Ga dangling bond (backed by three N) with the Ga replaced by Ge, near the interface of Si3N4 on the polar faces of GaN, 0.6 Å into the GaN from interface 1, the Ga face, (0001), of GaN against Si3N4
functional: r²SCAN
remark: one site in one model; the same calculation in HSE06 missed its lab check
Fermi level position above the GaN VBM where the stable charge state changes between +2 and +1: 0.45 eV
Fermi level position above the GaN VBM where the stable charge state changes between +1 and 0: 0.93 eV